Crystal	Space group	Functional	Remark	Bulk modulus B0 [GPa]
monoclinic MgAsPN₄	No. 9	PET-MAD-S 1.6 (machine-learned potential)	-	98
monoclinic ordered Mg₀.₅Hg₀.₅Se₀.₇₅S₀.₂₅	No. 6	PET-OMAD-S (machine-learned potential)	-	49
orthorhombic TiCrSi₄C₆	No. 25	PBEsol	-	200
rhombohedral CsLi₂ScBr₆	No. 148	PBEsol	-	14
orthorhombic MgCdInBi	No. 47	MACE-MPA-0 (machine-learned potential)	doubtful: it relaxed to a cell whose proportions differ from the given one's by over 8%	43
trigonal MgYIr₂Ga₂	No. 164	HSE06	-	120
monoclinic Ca₄PAsI₂	No. 10	r2SCAN	-	35
monoclinic ordered BeZn₁.₅Cd₀.₅SeTe₂	No. 5	PBEsol	-	56
rhombohedral Ba₂NiCd	No. 160	PBEsol	-	17
tetragonal SrLa₂ZnO₅	No. 140	PBEsol	-	113
tetragonal SrFePtP₂	No. 119	MACE-MPA-0 (machine-learned potential)	-	69
tetragonal ordered In₂Sb₀.₅As₀.₅Bi	No. 82	MACE-MPA-0 (machine-learned potential)	-	38
tetragonal ordered Hf₀.₅Ti₁.₅P	No. 107	PET-OMAD-S (machine-learned potential)	-	151
monoclinic Y₂Se₃	No. 12	PBEsol	-	44
WMoRu5Cu	Amm2	PBEsol	-	314
tetragonal HfNbO₄	No. 119	PBEsol	-	178
monoclinic CdHg₂In₃Sb₃Se₃	No. 8	PBEsol	-	44
In3GaSe3S	R3m	rVV10	-	30
YFe2Si2	I4/mmm	PET-OMAD-S (machine-learned potential)	-	142
tetragonal LaYCdZn	No. 99	N12	-	53
cubic CaZnAgGa	No. 216	PBEsol	-	60
monoclinic BePbSn₂Te₄	No. 10	PBEsol	-	48
cubic Ta₃Te	No. 223	PET-OMAD-S (machine-learned potential)	-	185
trigonal In₃As₂Sb	No. 157	PBEsol	-	50
hexagonal LaScNi₄In₂	No. 187	HSE06	-	92
Zr4GaO2S	P-6m2	PBEsol	-	167
tetragonal LaPtGe₂Si	No. 107	rev-vdW-DF2	-	100
tetragonal MgScSn₂	No. 123	HISS	-	65
tetragonal TiCuGeSi	No. 129	SevenNet-l3i5 (machine-learned potential)	-	130
trigonal Sr₂CaSe₃	No. 164	MACE-MPA-0 (machine-learned potential)	-	45
orthorhombic Ni₉Fe₂Sn	No. 71	PBEsol	-	208
MgHf3C4	Pm-3m	PBEsol	-	208